Calculations on [MnF₄(H₂O)₂]⁻ dissolved in water (six-coordinate octahedral, quintet spin state) with B3LYP-D4/C-PCM with no outer waters yield a Mn–F bond length of 1.857 Å and a Mn–O(H2O) bond length of 2.350 Å.